Simulation summary

r2SCAN+rVV10 run on SiO2(101) (α-cristobalite, 4.9 single silanols/nm²), gain peak (mostly the antisymmetric C-H stretch of CH3 bonded to C) in the infrared difference spectrum (after less before, reacting groups only, field normal to the surface, 20 cm-1 line width) of the step O-HfCl3* + tBuOH → O-HfCl2(OtBu)* + HCl (earlier: HfCl4 binds at O-H and loses Cl as HCl), A_cell = 1.6 nm² (remark: such values missed their lab check in r2SCAN+rVV10; the product may have lower forms) finished: harmonic frequency = 3104 cm-1
r2SCAN on HSE06 geometries run on ferroelectric orthorhombic HfO2, oxygen-silicon pair (O_i–Si_Hf), charge +1, spin 1/2, about C1 symmetry, nucleus: Hf with 8 O at 2.03 to 2.87 Å, 2.87 Å from the atom with the most spin (remark: the electron may be partly the host's own) finished: site spin magnetisation (Voronoi-cell integration) = -0.001 electrons
r2SCAN+rVV10 run on freestanding (010)-oriented nonpolar Pbcn ZrO2 thin film with a thickness of 6 cation layers, 1 adsorbed H2O per face per 26 Å² surface unit cell, indices based on a 5.0 × 5.6 × 5.2 Å unit cell (remark: not checked against measurements; the Pbcn crystal isn't quite a minimum; the bare film is only metastable; it may have no barrier to the lower form; sensitive to the arrangement of H; only metastable) finished: change in ionization potential relative to the bare film (from the bulk VBM, averaged over both surfaces) = 2.38 eV